Computed values

Formula; Symmetry; Functional; Energy of mixing from MgCdZnO3 and MgCdHgO3 in the Cm structure [meV/atom]
Mg2Cd2ZnHgO6; Cm, no. 8; PBEsol; 4.850